Computed values

formula & case & theory & remark & Arrhenius activation energy of the surface reaction starting from the adsorbed state at 250 °C [eV] & log10 of the first-order rate constant for reaction of the adsorbed species, in s⁻¹, at 250 °C & log10 of the reverse rate constant in s⁻¹ at 250 °C & decadic logarithm of the rate constant for release of the gaseous product from the surface in s⁻¹ at 250 °C & log10 of the probability of reaction per gas-surface collision at 250 °C \\
\hline
clean (110) facet of W & reaction [C6H5N]H* + Ta(NMe2)5 → [C6H5N]Ta(NMe2)4* + HNMe2 (Ta(NMe2)5 = pentakis(dimethylamido)tantalum) at a full inhibitor layer of aniline (bound by aniline → C6H6N* + ½ H2; 2.7 per nm²), surface cell area 1.48 nm², p = 10 Pa & transition-state theory on optB88-vdW//r2SCAN+rVV10 & not checked against measurements; with estimated vibrations & 1.70 & -6.7 & 7.3 & 12.7 & -15.7 \\